Computed values

bixbyite In₂O₃, Mo_In center, charge +1, spin 1, on the In site with 6 O at a mean 2.19 Å, about C2 symmetry, nucleus: Mo with 6 O at 2.01 to 2.16 Å, part of the defect and with the most spin | HSE06 (remark: not checked against measurements) | ⁹⁵Mo quadrupolar coupling constant CQ 7.55 MHz | quadrupole asymmetry parameter 0.33
C (Fd-3m), Mo on C's site, charge 0, spin 1, about Td symmetry, nucleus: Mo with 12 C at 1.86 to 2.59 Å, part of the defect and with the most spin | DD-PBE0 on HSE06 geometries (remark: not checked against measurements) | ⁹⁵Mo quadrupolar coupling constant CQ 0.00 MHz